Simulation summary

hexagonal wurtzite ZnO(0001) slab between the C-terminated (111) surfaces of two TaC electrodes shorted together, 8 cation layers thick, rock-salt TaC strained to match the film, abrupt interfaces, single domain
functional: PBEsol with a finer k-mesh on r²SCAN+rVV10 geometries
remark: the same calculation in HSE06 missed its lab check; carriers spilled into the film in r2SCAN+rVV10, so barriers and fields reflect a pinned band edge, not the interface
electron Schottky barrier height with polarization pointing away from the interface: -1.20 eV
electron barrier Φ_e at the interface with positive bound polarization charge: 0.30 eV
hole barrier height for polarization directed away from the interface: 1.90 eV
hole Schottky barrier height with polarization pointing toward the interface: 0.40 eV

short-circuited Ru(0001)/Hf0.5Zr0.5O2(111)/Ru(0001) capacitor with a polar Pca2_1 film, 6 cation planes thick, ordered alloy, hcp Ru strained to fit the film, abrupt single-domain model, polarization counted from cubic fluorite, with V in place of all the outermost cations and 1/2 O added for each outermost cation at its top interface, polarized away from the top interface
functional: PBEsol on r²SCAN+rVV10 geometries
remark: the same calculation in HSE06 missed its lab check; sensitive to spin
electron Schottky barrier height with polarization pointing away from the interface: 1.78 eV
electron barrier Φ_e at the interface with positive bound polarization charge: 1.79 eV
hole barrier height for polarization directed away from the interface: 2.18 eV
hole Schottky barrier height with polarization pointing toward the interface: 2.18 eV

a shorted capacitor of polar (Pca21) Hf0.5Zr0.5O2 (001) between Ti-ended TiN(111) electrodes, 8 cation planes thick, ordered alloy, rock-salt TiN strained to fit the film, abrupt single-domain model, polarization counted from cubic fluorite, with Ta in place of all the outermost cations and 1/2 O added for each outermost cation at its top interface, polarized toward the top interface
functional: RPBE on r²SCAN+rVV10 geometries
remark: the same calculation in HSE06 missed its lab check
electron Schottky barrier height with polarization pointing away from the interface: 0.81 eV
electron barrier Φ_e at the interface with positive bound polarization charge: 1.02 eV
hole barrier height for polarization directed away from the interface: 3.35 eV
hole Schottky barrier height with polarization pointing toward the interface: 3.14 eV

shorted capacitor of polar (Pca21) Hf0.5Zr0.5O2 (001) on Ti-ended TiN(111) and under Pd(111), 8 cation planes thick, ordered alloy, rock-salt TiN and fcc Pd strained to fit the film, abrupt single-domain model, polarization counted from cubic fluorite, polarized away from the top interface
functional: TASK on r²SCAN+rVV10 geometries
remark: the same calculation in HSE06 missed its lab check; the top electrode is strained by up to 5.4%; the film became distorted at an interface
electron Schottky barrier height with polarization pointing away from the interface: 2.49 eV
electron barrier Φ_e at the interface with positive bound polarization charge: 0.60 eV
hole barrier height for polarization directed away from the interface: 2.78 eV
hole Schottky barrier height with polarization pointing toward the interface: 4.68 eV

hexagonal wurtzite ZnO(0001) slab between the N-terminated (111) surfaces of two ZrN electrodes shorted together, 8 cation layers thick, rock-salt ZrN strained to match the film, abrupt interfaces, single domain
functional: PBEsol on r²SCAN+rVV10 geometries
remark: the same calculation in HSE06 missed its lab check; carriers spilled into the film in r2SCAN+rVV10, so barriers and fields reflect a pinned band edge, not the interface
electron Schottky barrier height with polarization pointing away from the interface: 0.89 eV
electron barrier Φ_e at the interface with positive bound polarization charge: -0.28 eV
hole barrier height for polarization directed away from the interface: -0.18 eV
hole Schottky barrier height with polarization pointing toward the interface: 0.99 eV

a shorted capacitor of polar (Pca21) HfO2 (001) between Mo(110) electrodes, 8 cation planes thick, bcc Mo strained to fit the film, abrupt single-domain model, polarization counted from cubic fluorite, with 1/2 O removed and 1/2 N added for each outermost cation at its top interface, polarized toward the top interface
functional: LDA on r²SCAN+rVV10 geometries
remark: the same calculation in HSE06 missed its lab check
electron Schottky barrier height with polarization pointing away from the interface: 1.47 eV
electron barrier Φ_e at the interface with positive bound polarization charge: 1.24 eV
hole barrier height for polarization directed away from the interface: 2.81 eV
hole Schottky barrier height with polarization pointing toward the interface: 3.04 eV

a shorted capacitor of polar (Pca21) Hf0.5Zr0.5O2 (001) on Ti-ended TiN(111) and under Au(111), 8 cation planes thick, ordered alloy, rock-salt TiN and fcc Au strained to fit the film, abrupt single-domain model, polarization counted from cubic fluorite, polarized away from the top interface
functional: RPBE on r²SCAN+rVV10 geometries
remark: the same calculation in HSE06 missed its lab check; the film became distorted at an interface
electron Schottky barrier height with polarization pointing away from the interface: 2.16 eV
electron barrier Φ_e at the interface with positive bound polarization charge: 0.31 eV
hole barrier height for polarization directed away from the interface: 2.02 eV
hole Schottky barrier height with polarization pointing toward the interface: 3.86 eV

zero-bias junction of FE HfO2(001) (Pca2_1) with Ti-terminated TiN(111) on both sides, 8 cation planes thick, rock-salt TiN strained to fit the film, abrupt single-domain model, polarization counted from cubic fluorite, with 1 O added for each outermost cation at its top interface, polarized away from the top interface
functional: PBEsol on r²SCAN+rVV10 geometries
remark: the same calculation in HSE06 missed its lab check
electron Schottky barrier height with polarization pointing away from the interface: 1.35 eV
electron barrier Φ_e at the interface with positive bound polarization charge: 1.11 eV
hole barrier height for polarization directed away from the interface: 3.03 eV
hole Schottky barrier height with polarization pointing toward the interface: 3.26 eV

short-circuited WN/wz-ZnO/WN heterostructure (N-terminated electrodes, all layers (0001)-oriented), 8 cation planes in the film, lattice mismatch taken up by straining the NiAs-type WN, sharp-interface monodomain model
functional: PBEsol with a finer k-mesh on r²SCAN+rVV10 geometries
remark: the same calculation in HSE06 missed its lab check; an electrode reconstructed; a band edge is near the Fermi level in r2SCAN+rVV10, so carriers may spill into the film
electron Schottky barrier height with polarization pointing away from the interface: -0.22 eV
electron barrier Φ_e at the interface with positive bound polarization charge: 0.06 eV
hole barrier height for polarization directed away from the interface: 0.92 eV
hole Schottky barrier height with polarization pointing toward the interface: 0.65 eV

a shorted capacitor of wurtzite Al0.75Y0.25N (0001) between N-ended HfN(111) electrodes, 8 cation planes thick, ordered alloy with zigzag chains of the rarer cation, rock-salt HfN strained to fit the film, abrupt single-domain model
functional: PBEsol with a finer k-mesh on r²SCAN+rVV10 geometries
remark: the same calculation in HSE06 missed its lab check; an electrode reconstructed
electron Schottky barrier height with polarization pointing away from the interface: 2.12 eV
electron barrier Φ_e at the interface with positive bound polarization charge: 1.39 eV
hole barrier height for polarization directed away from the interface: 0.65 eV
hole Schottky barrier height with polarization pointing toward the interface: 1.38 eV

shorted MIM capacitor with a wurtzite Al0.67Sc0.33N(0001) dielectric and Pt(111) electrodes, 8 cation planes thick, ordered alloy with zigzag chains of the rarer cation, fcc Pt strained to fit the film, abrupt single-domain model, with Ga in place of all the outermost cations at its top interface, polarized toward the top interface
functional: RPBE on r²SCAN+rVV10 geometries
remark: the same calculation in HSE06 missed its lab check
electron Schottky barrier height with polarization pointing away from the interface: 1.58 eV
electron barrier Φ_e at the interface with positive bound polarization charge: 2.02 eV
hole barrier height for polarization directed away from the interface: 1.37 eV
hole Schottky barrier height with polarization pointing toward the interface: 0.93 eV

zero-bias junction of FE Hf0.5Zr0.5O2(001) (Pca2_1) with Ta-terminated TaN(111) on both sides, ordered alloy slab spanning 8 cation planes, NaCl-structure TaN constrained to the film's in-plane lattice, one domain, abrupt interfaces, 1/2 extra nitrogen per outermost cation at the top interface, P referenced to cubic fluorite and pointing away from that interface
functional: PBEsol on r²SCAN+rVV10 geometries
remark: the same calculation in HSE06 missed its lab check; an electrode reconstructed
electron Schottky barrier height with polarization pointing away from the interface: 0.86 eV
electron barrier Φ_e at the interface with positive bound polarization charge: 1.58 eV
hole barrier height for polarization directed away from the interface: 3.20 eV
hole Schottky barrier height with polarization pointing toward the interface: 2.48 eV

short-circuited W(110)/Hf0.5Zr0.5O2(001)/W(110) capacitor with a polar Pca2_1 film, 8 cation planes thick, ordered alloy, bcc W strained to fit the film, abrupt single-domain model, polarization counted from cubic fluorite, with 1/2 O removed and 1/2 F added for each outermost cation at its top interface, polarized toward the top interface
functional: PBEsol with a finer k-mesh on r²SCAN+rVV10 geometries
remark: the same calculation in HSE06 missed its lab check
electron barrier Φ_e at the interface with positive bound polarization charge: 1.62 eV

shorted MIM capacitor with a wurtzite Al0.67Sc0.33N(0001) dielectric and Mo(110) electrodes, 8 cation planes thick, ordered alloy with zigzag chains of the rarer cation, bcc Mo strained to fit the film, single domain, with Ti in place of the metal of the electrode's first plane at its top interface, polarized away from the top interface
functional: r²SCAN+rVV10
remark: the same calculation in HSE06 missed its lab check
electron Schottky barrier height with polarization pointing away from the interface: 0.49 eV
electron barrier Φ_e at the interface with positive bound polarization charge: 1.48 eV
hole barrier height for polarization directed away from the interface: 2.88 eV
hole Schottky barrier height with polarization pointing toward the interface: 1.90 eV

shorted capacitor of polar (Pca21) Hf0.5Zr0.5O2 (001) on Ti-ended TiN(111) and under Mo(110), 8 cation planes thick, ordered alloy, rock-salt TiN and bcc Mo strained to fit the film, abrupt single-domain model, polarization counted from cubic fluorite, polarized toward the top interface
functional: PBEsol on r²SCAN+rVV10 geometries
remark: the same calculation in HSE06 missed its lab check
electron Schottky barrier height with polarization pointing away from the interface: 0.85 eV
electron barrier Φ_e at the interface with positive bound polarization charge: 1.40 eV
hole barrier height for polarization directed away from the interface: 3.20 eV
hole Schottky barrier height with polarization pointing toward the interface: 2.65 eV

a shorted capacitor of monoclinic (P21/c) HfO2 (001) between O-ended IrO2(100) electrodes, 8 cation planes thick, clamped to the polar phase's lattice, twofold axis a along the polar phase's long axis, rutile IrO2 strained to fit the film, abrupt single-domain model
functional: spin-polarized r²SCAN+rVV10 on geometries relaxed without spin
remark: the same calculation in HSE06 missed its lab check; the electrode is strained by up to 5.1%; an electrode reconstructed
(φ_n,top + φ_n,bottom)/2: 2.71 eV
mean VBO of the two electrode interfaces (E_F − E_V): 1.91 eV

zero-bias junction of FE Hf0.5Zr0.5O2(001) (Pca2_1) with O-terminated IrO2(100) on both sides, 8 cation planes thick, ordered alloy, rutile IrO2 strained to fit the film, abrupt single-domain model, polarization counted from cubic fluorite, with 1/2 O added and 1/2 H added for each outermost cation at its top interface, polarized away from the top interface
functional: PBEsol on r²SCAN+rVV10 geometries
remark: the same calculation in HSE06 missed its lab check
electron Schottky barrier height with polarization pointing away from the interface: 3.30 eV
electron barrier Φ_e at the interface with positive bound polarization charge: 1.27 eV
hole barrier height for polarization directed away from the interface: 0.75 eV
hole Schottky barrier height with polarization pointing toward the interface: 2.78 eV

shorted MIM capacitor with a wurtzite ZnO(0001) dielectric and Cu(111) electrodes, 8-cation-layer film, fcc Cu electrodes strained to the film's lattice, monodomain, sharp interfaces
functional: PBEsol with a finer k-mesh on r²SCAN+rVV10 geometries
remark: the same calculation in HSE06 missed its lab check; sensitive to the k-mesh; a band edge is near the Fermi level in r2SCAN+rVV10, so carriers may spill into the film
electron Schottky barrier height with polarization pointing away from the interface: -0.40 eV
electron barrier Φ_e at the interface with positive bound polarization charge: -0.14 eV
hole barrier height for polarization directed away from the interface: 1.11 eV
hole Schottky barrier height with polarization pointing toward the interface: 0.84 eV

short-circuited WN/wz-Al0.86B0.14N/WN heterostructure (N-terminated electrodes, all layers (0001)-oriented), 8 cation layers, cation-ordered alloy with the minority species in zigzag chains, NiAs-structured WN strained into lattice match with the film, sharp-interface monodomain model
functional: PBEsol on r²SCAN+rVV10 geometries
remark: the same calculation in HSE06 missed its lab check; the electrode is strained by up to 5.5%; an electrode reconstructed
electron Schottky barrier height with polarization pointing away from the interface: 3.65 eV
electron barrier Φ_e at the interface with positive bound polarization charge: 4.10 eV
hole barrier height for polarization directed away from the interface: 0.81 eV
hole Schottky barrier height with polarization pointing toward the interface: 0.36 eV

a shorted capacitor of polar (Pca21) Hf0.5Zr0.5O2 (001) between Si-ended CoSi2(001) electrodes, 8 cation planes thick, ordered alloy, fluorite-type CoSi2 strained to fit the film, abrupt single-domain model, polarization counted from cubic fluorite, with 1/2 O removed and 1/2 F added for each outermost cation at its top interface, polarized toward the top interface
functional: r²SCAN+rVV10
remark: the same calculation in HSE06 missed its lab check; the electrode is strained by up to 5.1%
electron Schottky barrier height with polarization pointing away from the interface: 1.62 eV
electron barrier Φ_e at the interface with positive bound polarization charge: 1.87 eV
hole barrier height for polarization directed away from the interface: 2.97 eV
hole Schottky barrier height with polarization pointing toward the interface: 2.73 eV

a shorted capacitor of wurtzite Al0.67Sc0.33N (0001) on Ti-ended TiN(111) and under W(110), 8 cation planes thick, ordered alloy with zigzag chains of the rarer cation, rock-salt TiN and bcc W strained to fit the film, abrupt single-domain model, polarized away from the top interface
functional: LDA on r²SCAN+rVV10 geometries
remark: the same calculation in HSE06 missed its lab check; the bottom electrode is strained by up to 5.6%
electron Schottky barrier height with polarization pointing away from the interface: 0.78 eV
electron barrier Φ_e at the interface with positive bound polarization charge: 1.46 eV
hole barrier height for polarization directed away from the interface: 2.08 eV
hole Schottky barrier height with polarization pointing toward the interface: 1.40 eV

tetragonal P4mm PbZr0.5Ti0.5O3(001) ferroelectric capacitor with Rh(001) electrodes under short-circuit boundary conditions, 17 cation planes, (Zr,Ti)O2-terminated ordered alloy, face-centred cubic Rh strained to fit the film, abrupt monodomain
functional: LDA on r²SCAN+rVV10 geometries
remark: the same calculation in HSE06 missed its lab check; the electrode is strained by up to 6.0%; a band edge may be pinned at the Fermi level
electron Schottky barrier height with polarization pointing away from the interface: 1.16 eV
electron barrier Φ_e at the interface with positive bound polarization charge: 0.29 eV
hole barrier height for polarization directed away from the interface: 1.19 eV
hole Schottky barrier height with polarization pointing toward the interface: 2.06 eV

short-circuited W(110)/HfO2(001)/W(110) capacitor with a polar Pca2_1 film, 8 cation planes thick, bcc W strained to fit the film, abrupt single-domain model, polarization counted from cubic fluorite, with 1/2 O added and 1/2 H added for each outermost cation at its top interface, polarized away from the top interface
functional: TASK on r²SCAN+rVV10 geometries
remark: the same calculation in HSE06 missed its lab check
electron Schottky barrier height with polarization pointing away from the interface: 2.59 eV
electron barrier Φ_e at the interface with positive bound polarization charge: 2.87 eV
hole barrier height for polarization directed away from the interface: 3.25 eV
hole Schottky barrier height with polarization pointing toward the interface: 2.97 eV

shorted MIM capacitor with a wurtzite AlN(0001) dielectric and Pt(111) electrodes, 8 cation planes thick, fcc Pt strained to fit the film, abrupt single-domain model, with 1/3 N removed and 1/3 O added for each outermost cation at its top interface, polarized toward the top interface
functional: PBEsol on r²SCAN+rVV10 geometries
remark: the same calculation in HSE06 missed its lab check; an electrode reconstructed
electron Schottky barrier height with polarization pointing away from the interface: 2.97 eV
electron barrier Φ_e at the interface with positive bound polarization charge: 2.24 eV
hole barrier height for polarization directed away from the interface: 1.23 eV
hole Schottky barrier height with polarization pointing toward the interface: 1.95 eV

a shorted capacitor of polar (Pca21) Hf0.5Zr0.5O2 (001) between Mo(110) electrodes, 8 cation planes thick, ordered alloy, bcc Mo strained to fit the film, abrupt single-domain model, polarization counted from cubic fluorite, with Hf in place of all the outermost cations at its top interface, polarized toward the top interface
functional: LDA on r²SCAN+rVV10 geometries
remark: the same calculation in HSE06 missed its lab check
electron Schottky barrier height with polarization pointing away from the interface: 1.27 eV
electron barrier Φ_e at the interface with positive bound polarization charge: 1.24 eV
hole barrier height for polarization directed away from the interface: 2.71 eV
hole Schottky barrier height with polarization pointing toward the interface: 2.74 eV

short-circuited W(110)/ZrO2(001)/W(110) capacitor with a polar Pca2_1 film, 8 cation planes thick, bcc W strained to fit the film, abrupt single-domain model, polarization counted from cubic fluorite, with 1/2 H added for each outermost cation at its top interface, polarized toward the top interface
functional: RPBE on r²SCAN+rVV10 geometries
remark: the same calculation in HSE06 missed its lab check
electron Schottky barrier height with polarization pointing away from the interface: 1.37 eV
electron barrier Φ_e at the interface with positive bound polarization charge: 1.53 eV
hole barrier height for polarization directed away from the interface: 2.58 eV
hole Schottky barrier height with polarization pointing toward the interface: 2.42 eV

tetragonal P4mm PbZr0.5Ti0.5O3(001) ferroelectric capacitor with Ni(001) electrodes under short-circuit boundary conditions, 16 cation planes thick, ending in (Zr,Ti)O2 below and PbO above, ordered alloy, fcc Ni strained to fit the film, single domain, polarized toward the top interface
functional: r²SCAN+rVV10
remark: the same calculation in HSE06 missed its lab check
electron Schottky barrier height with polarization pointing away from the interface: 1.52 eV
electron barrier Φ_e at the interface with positive bound polarization charge: 1.06 eV
hole barrier height for polarization directed away from the interface: 1.29 eV
hole Schottky barrier height with polarization pointing toward the interface: 1.75 eV